| formula | system | theory | remark | result |
|---|---|---|---|---|
| amorphous In-Ga-Zn-O (In:Ga:Zn = 3:1:1) | O atom (bonded to 2 In, 1 Ga and 1 Zn; 2.76 Å from the defect) at an O vacancy (charge +2; the missing O was bonded to 2 In and 2 Zn; nearest metals Zn at 2.2 Å, In at 2.4 Å, In at 2.5 Å, Zn at 2.7 Å and Ga at 3.4 Å) | DFT-r2SCAN | not checked against measurements; a learned potential made the glass; without the cell's charged background, about 0.2 eV higher per unit of positive charge; with the core hole its sign may differ | O 1s binding energy shift without final-state effects, relative to the O average in the defect-free film 0.75 eV; initial-state O 1s core-level binding energy shift relative to the same atom in the defect-free structure 0.32 eV |
| amorphous InGaZnO4 of low density (5.24 g/cm³) | O atom (neighbours Ga at 1.87 Å (which has 4 O), Ga at 1.88 Å (4 O), In at 2.20 Å (5 O)), defect-free, quenched sample 8 | DFT-r2SCAN | not checked against measurements; a learned potential made the glass | O 1s binding energy shift without final-state effects, relative to the O average in the defect-free film 0.48 eV |
| amorphous Ga-Zn oxide (Ga:Zn = 2:1) | O atom (bonded to 2 Ga and 1 Zn; 3.61 Å from the defect) at interstitial H (charge -1; as a hydroxyl; nearest metals Zn at 2.4 Å, Zn at 2.5 Å, Zn at 2.6 Å, Zn at 2.8 Å and Ga at 2.8 Å) | DFT-r2SCAN | not checked against measurements; a learned potential made the glass; metals trap two of the electrons, and in HSE06 such forms are almost never as stable as charge +1; includes a lasting rearrangement of the glass; without the cell's charged background, about 0.2 eV higher per unit of positive charge; with the core hole its sign may differ | O 1s binding energy shift without final-state effects, relative to the O average in the defect-free film -0.27 eV; initial-state O 1s core-level binding energy shift relative to the same atom in the defect-free structure -0.11 eV |
| amorphous In-Ga-Zn oxide (In:Ga:Zn = 1:1:2) | O atom (bonded to 1 In, 1 Ga and 2 Zn; to 1 Ga and 3 Zn without the defect; 3.28 Å from the defect) at an O vacancy holding one H (charge +1; as H on metal; the missing O was bonded to 1 In, 1 Ga and 2 Zn; nearest metals Zn at 1.6 Å, In at 2.0 Å, Ga at 2.5 Å, Zn at 3.1 Å and Zn at 3.3 Å) | DFT-r2SCAN | not checked against measurements; a learned potential made the glass; includes a lasting rearrangement of the glass; without the cell's charged background, about 0.2 eV higher per unit of positive charge; with the core hole its sign may differ | O 1s binding energy shift without final-state effects, relative to the O average in the defect-free film 0.60 eV; initial-state O 1s core-level binding energy shift relative to the same atom in the defect-free structure 0.15 eV |